First-principles data

1. orthorhombic IrAl$_4$ (space group F222): a learned potential, on a structure that the potential relaxed and DFT didn't V$_{MLIP}$ (MLIP-relaxed geometry, not DFT-relaxed) 16.50 Å^3/atom, E$_f$ (MLIP energy and geometry, not DFT-relaxed) -0.309 eV per atom, ΔE$_{MLIP}$ vs. competing phases (MLIP-relaxed, not DFT-relaxed) 282 meV per atom
2. Sr3Ca2Pt4Zn2P6 (space group P-3m1): r²SCAN elastic shear modulus 43 GPa, elastic modulus 110 GPa
3. rhombohedral PtS$_2$ (space group R-3m): HSE06, on the structure from r²SCAN+D4, of the electrons alone, at long wavelengths birefringence Δn calculated with HSE06 1.287, HSE06 refractive index 3.193
4. β′-MoO$_3$, temperature: 900, bands: hse06, carriers: electrons, doping: 19: r²SCAN's bands fitted to HSE06's (with spin-orbit coupling) SOC-included HSE06 gap of the input bands 2.83 eV
5. wurtzite AlN (space group P63mc), temperature: 300: Boltzmann equation in the hybrid HSE06 average lattice thermal conductivity at 300 K (HSE06) 333.0 W/m-K, lattice thermal conductivity along the least conductive direction at 300 K (BTE, HSE06) 311.98 W/m-K, max-to-min anisotropy ratio of the phonon thermal conductivity at 300 K from HSE06 BTE calculations 1.10, mean frequency-normalised phonon linewidth at 300 K from HSE06 Boltzmann transport 0.19 %, coherence (tunnelling) conductivity normalised to total κ$_L$ at 300 K (HSE06 + BTE) 0.03 % [observed: thermal conductivity = 180 W/(m K) (wurtzite, ceramic)]
6. monoclinic CuTeSeI (space group P2$_1$/c), temperature: 600, bands: hse06, carriers: holes, doping: 19: r²SCAN's bands fitted to HSE06's (with spin-orbit coupling) SOC-included HSE06 gap of the input bands 1.69 eV
7. AgCu3Pd2O6 (space group Pmna): r²SCAN E$_{form}$ -0.62 eV per atom
8. tetragonal La$_2$AlI$_3$ (space group P4/nmm): r²SCAN volume per atom 35.7 Å^3/atom